Calculated properties

S in bcc Mo (at the Σ3 (110) twist GB), substituting for Mo, 4.75 solute atoms per nm² by DFT (r2SCAN) (remark: the solute changed the boundary's structure) -> nearest-neighbour S–Mo spacing (minimum) 2.45 angstrom, nearest-neighbor S-S distance (shortest) 2.73 angstrom, Bader charge of the S solute -0.95 e, change in grain boundary normal expansion with respect to the clean boundary -0.14 angstrom